First-principles data

SiH(GeH3)2–OH + H2O (aqueous Si–O cleavage, SiGe cluster model), associative route in pure H₂O, 3 explicit waters in addition to the reactants by r²SCAN-D4/SMD//B3LYP-D4 (remark: this method missed its lab check) => Gibbs energy change ΔG for forming the prereaction complex from the separated reactants at 25 °C 8.7 kJ mol⁻¹, G_rel of the intermediate (adduct, 25 °C, separated reactants as reference) 76.9 kJ mol⁻¹, relative Gibbs energy of the post-reaction complex (25 °C, separated reactants as zero) 8.5 kJ mol⁻¹
aqueous Ga(OH)2(H2O)-NHGa(OH)2(H2O) + HF + H3O⁺ reaction (Ga–N cleavage, GaN cluster model), reactants plus 3 explicit H2O, preformed etchant complex conc. 1 M, incoming group attaches to the metal first by ωB97M-V/C-PCM//B3LYP-D4 (remark: this method missed its lab check; includes the metal's uptake of water; the metal may hold too few waters; forms with a further bridge, which can be much lower, were left out) => Gibbs energy change ΔG for forming the prereaction complex from the separated reactants at 25 °C -63.3 kJ mol⁻¹, activation free energy from the separated reactants to the first transition state (Ga–F bond formation) at 25 °C -17.8 kJ mol⁻¹, intermediate free energy referenced to the free reactants (bond not yet broken, entering group other than water bonded to the metal, 25 °C) -84.9 kJ mol⁻¹, relative Gibbs energy of the post-reaction complex (25 °C, separated reactants as zero) -99.4 kJ mol⁻¹
the aqueous cleavage of the Ge-Si bond of GeH2(SiH3)-SiH3 (a cluster model of SiGe) by F⁻, 1 further explicit water, etchant at 1 mol/L, direct path with no adduct by r²SCAN-D4/SMD//B3LYP-D4 (remark: this method missed its lab check; with so few waters the separated reactants lie too high, so the etchant seems too reactive) => Gibbs energy change ΔG for forming the prereaction complex from the separated reactants at 25 °C 27.9 kJ mol⁻¹, Gibbs energy of the first transition state relative to the separated reactants (Ge-F forms, Ge-O forms and Ge-Si breaks, 25 °C) 130.4 kJ/mol, Gibbs free energy of the intermediate (bond cleaved, new group on the central atom) relative to the separated reactants at 25 °C 124.3 kJ mol⁻¹, relative free energy of the second transition structure (H transfer) at 25 °C, with the sum of the isolated reactants set to zero 123.8 kJ mol⁻¹, relative Gibbs energy of the post-reaction complex (25 °C, separated reactants as zero) 37.7 kJ mol⁻¹
acid hydrolysis of the Si–O bond in the SiO2 cluster model Si(OSiH3)F2-OSiH3 by aqueous H3O⁺, 6 additional explicit water molecules, 1 M etchant, associative mechanism by LC-ωPBE-D3(BJ)/SMD//B3LYP-D4 (remark: this method missed its lab check; probably too high, as the hydronium must stay beside the bond) => Gibbs energy change ΔG for forming the prereaction complex from the separated reactants at 25 °C 34.0 kJ mol⁻¹, activation free energy from the separated reactants to the first transition state (Si–O bond formation) at 25 °C 62.7 kJ mol⁻¹, ΔG for forming the first intermediate, an adduct, from the separate reactants at 25 °C 43.1 kJ mol⁻¹, relative free energy of the second transition structure (H transfer) at 25 °C, with the sum of the isolated reactants set to zero 48.9 kJ mol⁻¹, second-intermediate free energy referenced to the free reactants (adduct, 25 °C) 44.5 kJ mol⁻¹, free energy of the H-transfer transition state TS3 relative to the isolated reactants at 25 °C 56.9 kJ mol⁻¹
Ge–Ge bond scission in Ge(GeH3)2(OH)-GeH3 (Ge cluster model) by aqueous OH⁻ in the presence of N(CH3)4⁺, adduct-free direct pathway, 1 M etchant as a preformed complex, 3 added explicit waters by ωB97M-V/SMD//B3LYP-D4 (remark: this method missed its lab check) => Gibbs energy change ΔG for forming the prereaction complex from the separated reactants at 25 °C 2.4 kJ mol⁻¹, Gibbs free energy of the intermediate (bond cleaved, new group on the central atom) relative to the separated reactants at 25 °C 44.1 kJ mol⁻¹, relative free energy of the second transition structure (H transfer) at 25 °C, with the sum of the isolated reactants set to zero 73.4 kJ mol⁻¹, relative Gibbs energy of the post-reaction complex (25 °C, separated reactants as zero) 7.4 kJ mol⁻¹
silicon–carbon bond rupture by OH⁻ together with N(CH3)4⁺ in water for the Si(OH)F2–CH3 cluster representing a low-k organosilicate, associative route in 1 M pre-associated etchant with 3 extra explicit solvent waters by PBE0-D3(BJ)/SMD//B3LYP-D4 (remark: this method missed its lab check) => Gibbs energy change ΔG for forming the prereaction complex from the separated reactants at 25 °C -30.3 kJ mol⁻¹, ΔG‡(TS1) relative to separated reactants (Si–O formation + 2 H transfers, 25 °C) 35.5 kJ mol⁻¹, G_rel of the intermediate (adduct, 25 °C, separated reactants as reference) -25.2 kJ mol⁻¹, Gibbs free energy change ΔG on going from the separated reactants to the second TS (Si–C scission and hydrogen transfer) at 25 °C 108.5 kJ mol⁻¹, relative Gibbs energy of the post-reaction complex (25 °C, separated reactants as zero) -122.5 kJ mol⁻¹
Ti(OH)3-OSi(OH)3 (cluster model of titanium silicate) undergoing acid hydrolysis of its Ti-O bond by H3O⁺ in water, reactants plus 3 explicit H2O, etchant conc. 1 M, hydrolysis route by PBE0-D3(BJ)/SMD//B3LYP-D4 (remark: this method missed its lab check; includes the metal's uptake of water; the metal may hold too few waters; forms with a further bridge, which can be much lower, were left out) => Gibbs energy change ΔG for forming the prereaction complex from the separated reactants at 25 °C 6.9 kJ mol⁻¹, ΔG_TS relative to the free reactants for Ti–O bond scission at 25 °C 33.6 kJ mol⁻¹, relative Gibbs energy of the post-reaction complex (25 °C, separated reactants as zero) 27.2 kJ mol⁻¹
wet chemical oxidation of the In-As bond in InAs (cluster model In(OH)2(H2O)-AsH2) by aqueous H2O2, without extra explicit H₂O, c(etchant) = 1 mol/L, stepwise oxidation route by PBE0-D3(BJ)/SMD//B3LYP-D4 (remark: this method missed its lab check; includes the metal's uptake of water; the metal may hold too few waters) => Gibbs energy change ΔG for forming the prereaction complex from the separated reactants at 25 °C -1.8 kJ mol⁻¹, Gibbs energy of the first transition state relative to the separated reactants (As-O forms, O-O breaks and H transfer, 25 °C) 98.7 kJ/mol, Gibbs energy of the first intermediate relative to the separated reactants, with the bond whole and no new group other than water on the metal after the oxidant has split, 25 °C -235.5 kJ mol⁻¹, ΔG_rel of the 2nd intermediate vs. free reactants (intact bond, cleaved oxidant, only water or nothing newly bound to the metal), 25 °C -253.0 kJ mol⁻¹, relative Gibbs energy of the third transition state (In-O bond formation, 25 °C, separated reactants = 0) -232.7 kJ mol⁻¹, Gibbs energy of the third intermediate relative to the separated reactants (with the bond whole and a new group other than water on the metal after the oxidant has split, 25 °C) -242.2 kJ/mol
aqueous hydrolysis of the Si-O bond of SiF2-O in the ring SiF2O(SiH2O) (a cluster model of strained SiO2), assisted by H3PO4, 3 additional explicit water molecules, 1 M etchant, associative mechanism by LC-ωPBE-D3(BJ)/SMD//B3LYP-D4 (remark: this method missed its lab check) => Gibbs energy change ΔG for forming the prereaction complex from the separated reactants at 25 °C 28.3 kJ mol⁻¹, G_rel of the intermediate (adduct, 25 °C, separated reactants as reference) -33.9 kJ mol⁻¹, relative Gibbs energy of the post-reaction complex (25 °C, separated reactants as zero) -106.9 kJ mol⁻¹
Ge-Si bond breaking by NH2O⁻(aq) in SiGe modeled as a Ge(SiH3)2(OH)-SiH3 cluster, 3 additional explicit water molecules, 1 M etchant, associative mechanism by PBE0-D3(BJ)/SMD//B3LYP-D4 (remark: this method missed its lab check) => Gibbs energy change ΔG for forming the prereaction complex from the separated reactants at 25 °C -2.9 kJ mol⁻¹, free energy of TS1 (Ge–O formation with H transfer) relative to the isolated reactants at 25 °C 19.4 kJ mol⁻¹, ΔG for forming the first intermediate, an adduct, from the separate reactants at 25 °C 16.2 kJ mol⁻¹, Gibbs free energy of the second intermediate (bond cleaved, new group on the central atom) relative to the separated reactants at 25 °C 80.8 kJ mol⁻¹, free energy of the H-transfer transition state TS3 relative to the isolated reactants at 25 °C 87.5 kJ mol⁻¹, relative Gibbs energy of the post-reaction complex (25 °C, separated reactants as zero) 12.9 kJ mol⁻¹
Al-N bond breaking by HF2⁻(aq) in AlN modeled as an AlCl2(H2O)-NHAl(OH)2(H2O) cluster, 3 additional explicit H₂O, etchant at 1 mol L⁻¹, path starting with binding of the new group at the metal center by ωB97M-V/C-PCM//B3LYP-D4 (remark: this method missed its lab check; includes the metal's uptake of water; the metal may hold too few waters; forms with a further bridge, which can be much lower, were left out) => Gibbs energy change ΔG for forming the prereaction complex from the separated reactants at 25 °C -33.4 kJ mol⁻¹, activation free energy from the separated reactants to the first transition state (Al–F bond formation) at 25 °C -11.5 kJ mol⁻¹, ΔG of the first intermediate (bond unbroken, new non-aqua ligand on the metal) vs. separated reactants at 25 °C -59.1 kJ mol⁻¹, TS2 free energy at 25 °C referenced to infinitely separated reactants (Al-F bond forming, 2 H transfers) -26.5 kJ mol⁻¹, G_rel of intermediate 2 after coordination of a new non-water ligand to the metal and before bond cleavage (25 °C, reference: separated reactants) -82.8 kJ mol⁻¹, Gibbs free energy of TS3 (Al-N bond cleavage) relative to the separated reactants at 25 °C -46.7 kJ mol⁻¹
the aqueous cleavage of the Ga-N bond of GaF2(H2O)-NHGa(OH)2(H2O) (a cluster model of GaN) by H3PO4, 3 further explicit waters, etchant at 1 mol/L, a path on which the metal first binds the new group by PBE0-D3(BJ)/SMD//B3LYP-D4 (remark: this method missed its lab check; includes the metal's uptake of water; the metal may hold too few waters; forms with a further bridge, which can be much lower, were left out) => Gibbs energy change ΔG for forming the prereaction complex from the separated reactants at 25 °C -26.3 kJ mol⁻¹, activation free energy from the separated reactants to the first transition state (Ga–O bond formation) at 25 °C -14.6 kJ mol⁻¹, intermediate free energy referenced to the free reactants (bond not yet broken, entering group other than water bonded to the metal, 25 °C) -38.1 kJ mol⁻¹, ΔG(TS2, Ga–N cleavage + 2 H transfers) vs. separated reactants at 25 °C 24.1 kJ mol⁻¹, relative Gibbs energy of the post-reaction complex (25 °C, separated reactants as zero) -66.1 kJ mol⁻¹
acid hydrolysis of the Al–O bond in the Al2O3 cluster model AlCl2(H2O)-OAl(OH)2(H2O) by aqueous H3O⁺, reactants plus 3 explicit H2O, etchant conc. 1 M, hydrolysis route by PBE0-D3(BJ)/SMD//B3LYP-D4 (remark: this method missed its lab check; includes the metal's uptake of water; the metal may hold too few waters; forms with a further bridge, which can be much lower, were left out) => Gibbs energy change ΔG for forming the prereaction complex from the separated reactants at 25 °C -32.4 kJ mol⁻¹, ΔG_TS relative to the free reactants for Al–O bond scission at 25 °C -2.3 kJ mol⁻¹, relative Gibbs energy of the post-reaction complex (25 °C, separated reactants as zero) -16.8 kJ mol⁻¹
Si–O bond cleavage in Si(C2H5)(CH3)2-OSiH3 (silylated oxide or low-k film cluster model) by OH⁻ in aqueous solution, 3 additional explicit water molecules, 1 M etchant, associative mechanism by PBE0-D3(BJ)/SMD//B3LYP-D4 (remark: this method missed its lab check) => Gibbs energy change ΔG for forming the prereaction complex from the separated reactants at 25 °C 31.5 kJ mol⁻¹, activation free energy from the separated reactants to the first transition state (Si–O bond formation) at 25 °C 77.3 kJ mol⁻¹, G_rel of the intermediate (adduct, 25 °C, separated reactants as reference) 74.5 kJ mol⁻¹, Gibbs free energy of TS2 (Si–O bond cleavage) relative to the separated reactants at 25 °C 79.2 kJ mol⁻¹, relative Gibbs energy of the post-reaction complex (25 °C, separated reactants as zero) 1.3 kJ mol⁻¹
the aqueous cleavage of the W-O bond of WO2(OH)-OWO2OH (a cluster model of WO3) by acid hydrolysis with H3O⁺, 6 further explicit waters, etchant at 1 mol/L, hydrolysis by r²SCAN-D4/SMD//B3LYP-D4 (remark: this method missed its lab check; includes the metal's uptake of water; the metal may hold too few waters; forms with a further bridge, which can be much lower, were left out) => Gibbs energy change ΔG for forming the prereaction complex from the separated reactants at 25 °C -56.2 kJ mol⁻¹, ΔG_TS relative to the free reactants for W–O bond scission at 25 °C -1.8 kJ mol⁻¹, relative Gibbs energy of the post-reaction complex (25 °C, separated reactants as zero) -21.2 kJ mol⁻¹
the aqueous cleavage of the Si-N bond of Si(OSiH3)3-NHSiH3 (a cluster model of silicon oxynitride) by HF with H3PO4, 3 further explicit waters, etchant at 1 mol/L, its parts already together, associative path by ωB97M-V/C-PCM//B3LYP-D4 (remark: this method missed its lab check) => Gibbs energy change ΔG for forming the prereaction complex from the separated reactants at 25 °C 40.3 kJ mol⁻¹, ΔG‡(TS1) relative to separated reactants (Si–F formation + 2 H transfers, 25 °C) 71.1 kJ mol⁻¹, G_rel of the intermediate (adduct, 25 °C, separated reactants as reference) 10.6 kJ mol⁻¹, Gibbs free energy of TS2 (Si–N bond cleavage) relative to the separated reactants at 25 °C 25.8 kJ mol⁻¹, relative Gibbs energy of the post-reaction complex (25 °C, separated reactants as zero) -11.8 kJ mol⁻¹
Si-C bond of Si(OH)3-CH2F cleaved by water in aqueous solution (a cluster model of an as-made or plasma-treated low-k film), associative route in pure H₂O, 3 explicit waters in addition to the reactants by ωB97M-V/C-PCM//B3LYP-D4 (remark: this method missed its lab check) => Gibbs energy change ΔG for forming the prereaction complex from the separated reactants at 25 °C 7.8 kJ mol⁻¹, G_rel of the intermediate (adduct, 25 °C, separated reactants as reference) 91.0 kJ mol⁻¹, ΔG‡ of TS2 for Si–C cleavage with 2 H transfers at 25 °C, measured from the separated reactants 181.8 kJ mol⁻¹, relative Gibbs energy of the post-reaction complex (25 °C, separated reactants as zero) -96.2 kJ mol⁻¹
OH⁻/N(CH3)4⁺ etching of the Ge-H bond of the GeH2(GeH3)-H cluster (model for Ge) in water, adduct-free direct pathway, 1 M etchant as a preformed complex, 3 added explicit waters by ωB97M-V/C-PCM//B3LYP-D4 (remark: this method missed its lab check) => Gibbs energy change ΔG for forming the prereaction complex from the separated reactants at 25 °C 38.0 kJ mol⁻¹, Gibbs free energy of the intermediate (bond cleaved, new group on the central atom) relative to the separated reactants at 25 °C 107.1 kJ mol⁻¹, relative Gibbs energy of the post-reaction complex (25 °C, separated reactants as zero) 15.4 kJ mol⁻¹
the aqueous cleavage of the Si-Si bond of Si(OH)3-SiH(SiH3)2 (a cluster model of silicon) by HF, 3 further explicit waters, etchant at 1 mol/L, associative path by ωB97M-V/SMD//B3LYP-D4 (remark: this method missed its lab check) => Gibbs energy change ΔG for forming the prereaction complex from the separated reactants at 25 °C 19.6 kJ mol⁻¹, activation free energy from the separated reactants to the first transition state (Si–F bond formation) at 25 °C 49.7 kJ mol⁻¹, ΔG for forming the first intermediate, an adduct, from the separate reactants at 25 °C 36.7 kJ mol⁻¹, G(TS2) − G(separated reactants) for the Si–Si bond-breaking step at 25 °C 60.9 kJ mol⁻¹, Gibbs free energy of the second intermediate (bond cleaved, new group on the central atom) relative to the separated reactants at 25 °C 37.5 kJ mol⁻¹, relative Gibbs energy of the post-reaction complex (25 °C, separated reactants as zero) -105.4 kJ mol⁻¹
cleavage of the Mo–O bond by HF in water for the MoO2(OH)-OMoO2OH cluster model of MoO3, 3 additional explicit H₂O, etchant at 1 mol L⁻¹, path starting with binding of the new group at the metal center by LC-ωPBE-D3(BJ)/SMD//B3LYP-D4 (remark: this method missed its lab check; includes the metal's uptake of water; the metal may hold too few waters; forms with a further bridge, which can be much lower, were left out) => Gibbs energy change ΔG for forming the prereaction complex from the separated reactants at 25 °C 15.0 kJ mol⁻¹, free energy of TS1 (Mo–F formation with H transfer) relative to the isolated reactants at 25 °C 33.0 kJ mol⁻¹, ΔG(TS2, Mo–O cleavage + H transfer) vs. separated reactants at 25 °C 15.1 kJ mol⁻¹, relative Gibbs energy of the post-reaction complex (25 °C, separated reactants as zero) 5.3 kJ mol⁻¹
neutral Si–N hydrolysis of Si(OH)3-NHSiH3 (Si3N4 cluster model) in water, no added explicit waters, c(etchant) = 1 mol dm⁻³, adduct-free direct pathway by PBE0-D3(BJ)/SMD//B3LYP-D4 (remark: this method missed its lab check) => Gibbs energy change ΔG for forming the prereaction complex from the separated reactants at 25 °C 6.5 kJ mol⁻¹, free-energy barrier from the separated reactants for Si–O bond formation and Si–N bond cleavage at 25 °C 128.6 kJ mol⁻¹, relative Gibbs energy of the post-reaction complex (25 °C, separated reactants as zero) -22.4 kJ mol⁻¹
the aqueous cleavage of the Si-O bond of SiF3-OZr(OH)3 (a cluster model of a silicate of Zr) by H3PO4, 3 further explicit waters, etchant at 1 mol/L, associative path by LC-ωPBE-D3(BJ)/SMD//B3LYP-D4 (remark: this method missed its lab check; includes the metal's uptake of water; the metal may hold too few waters; forms with a further bridge, which can be much lower, were left out) => Gibbs energy change ΔG for forming the prereaction complex from the separated reactants at 25 °C -51.6 kJ mol⁻¹, activation free energy from the separated reactants to the first transition state (Si–O bond formation) at 25 °C -16.4 kJ mol⁻¹, ΔG for forming the first intermediate, an adduct, from the separate reactants at 25 °C -59.1 kJ mol⁻¹, TS2 free energy vs. free reactants (2 H transfers, 25 °C) -22.0 kJ mol⁻¹, second-intermediate free energy referenced to the free reactants (adduct, 25 °C) -36.0 kJ mol⁻¹, relative Gibbs energy of the post-reaction complex (25 °C, separated reactants as zero) -0.1 kJ mol⁻¹
aqueous cleavage of the Ti-N bond of Ti(OOH)(OH)2-NHTi(OH)3 (a cluster model of titanium nitride in peroxide) by HCl, reactants plus 3 explicit H2O, preformed etchant complex conc. 1 M, incoming group attaches to the metal first by r²SCAN-D4/SMD//B3LYP-D4 (remark: this method missed its lab check; includes the metal's uptake of water; the metal may hold too few waters; forms with a further bridge, which can be much lower, were left out) => Gibbs energy change ΔG for forming the prereaction complex from the separated reactants at 25 °C -47.9 kJ mol⁻¹, activation free energy from the separated reactants to the first transition state (Ti–Cl bond formation) at 25 °C -15.5 kJ mol⁻¹, relative Gibbs energy of the post-reaction complex (25 °C, separated reactants as zero) -115.0 kJ mol⁻¹
Si-O bond breaking by HF2⁻(aq) in SiO2 modeled as a Si(OSiH3)F2-OSiH3 cluster, 6 additional explicit water molecules, 1 M etchant, associative mechanism by ωB97M-V/C-PCM//B3LYP-D4 (remark: this method missed its lab check) => Gibbs energy change ΔG for forming the prereaction complex from the separated reactants at 25 °C 37.9 kJ mol⁻¹, activation free energy from the separated reactants to the first transition state (Si–F bond formation) at 25 °C 38.8 kJ mol⁻¹, ΔG for forming the first intermediate, an adduct, from the separate reactants at 25 °C 4.6 kJ mol⁻¹, relative Gibbs energy of TS2 (Si-F formation and H transfer, 25 °C, separated reactants = 0) 39.6 kJ mol⁻¹, second-intermediate free energy referenced to the free reactants (adduct, 25 °C) 13.3 kJ mol⁻¹, relative free energy ΔG of the adduct INT3 at 25 °C with the separated reactants as reference -0.2 kJ mol⁻¹